First-principles data

We ran PBE on the scandium gallium oxide ScGaO3 (space group Cm) and found that its computed VBM–CBM gap is 2.80 eV. We ran PBEsol on the hafnium tungsten molybdenum nitride Hf2WMo3N6 (space group P3m1) (at 4.5 GPa) and found that its computed VBM–CBM gap is 0.00 eV. We ran HSE06@PBE on SnSi3O8 (space group C2/m) (-1% biaxial strain in the (010) plane) and found that its computed VBM–CBM gap is 5.60 eV. When GeSiN2O (space group Cm) (+3% uniaxial strain along [010]) is calculated with HSE06@PBE, the computed VBM–CBM gap is 4.69 eV. When WS2 (space group P63/mmc) (+1% uniaxial strain along [11-20]) is calculated with HSE06, the computed VBM–CBM gap is 1.42 eV. Experimentally, unstrained WS2 (P63/mmc) has a band gap of 1.35 eV (indirect). When the titanium molybdenum nitride TiMoN2 (space group P-6) (-0.5% uniaxial strain along [1-100]) is calculated with PBEsol, the computed VBM–CBM gap is 0.00 eV. We ran GFN1-xTB (tight binding) on W4S3Se4Te (space group Cm) (+0.8% uniaxial strain along [010]) (remark: doubtful: it relaxed to a cell whose proportions differ from the given one's by over 8%) and found that its computed VBM–CBM gap is 1.17 eV. We ran r²SCAN on the scandium aluminum nitride ScAl3N4 (space group P3m1) (on the lattice of GaAl3N4) and found that its computed VBM–CBM gap is 3.39 eV. We ran GW (G0W0@LDA) on zinc-blende BeSe (space group F-43m) (-3.6% uniaxial strain along [111]) and found that its computed VBM–CBM gap is 3.22 eV. Experiment gives unstrained BeSe (F-43m) a band gap of 4.2 eV. When the indium gallium nitride InGa2N3 (space group R3) (-1.2% biaxial strain in the (0001) plane) is calculated with PBE0@PBE, the computed VBM–CBM gap is 2.42 eV. We ran PBEsol0 on AuAsP2O7 (space group C2) and found that its computed VBM–CBM gap is 4.43 eV. When the potassium scandium hafnium oxide KScHf2O6 (space group Amm2) (at 15 GPa) is calculated with PBEsol, the computed VBM–CBM gap is 3.58 eV. We ran r²SCAN on YScInN3 (space group Imm2) and found that its computed VBM–CBM gap is 1.64 eV. When CoNi4Al5 (space group P4/mmm) (-1% uniaxial strain along [100]) is calculated with PBE, the computed VBM–CBM gap is 0.00 eV. When ZnV2O4 (space group I41/amd) is calculated with LDA, the computed VBM–CBM gap is 0.00 eV. We ran PBEsol on the lanthanum ruthenium aluminum oxide La2RuAlO6 (space group P4/mmm) (at 16 GPa) and found that its computed VBM–CBM gap is 0.00 eV.